{"compound": "BaNi3 intermetallic", "space_group": "P63/mmc", "system": "strontium substituting for barium, substitution level 1/8", "method": "DFT (PBEsol)", "density of states within about 0.4 eV of the Fermi energy [states/eV per atom]": 1.177}
{"compound": "Y2CS", "space_group": "P63/mmc", "system": "(11-20) slab, film 3.7 angstroms in thickness", "method": "hybrid DFT (HSE06)", "calculated Eg (direct) [eV]": 1.682}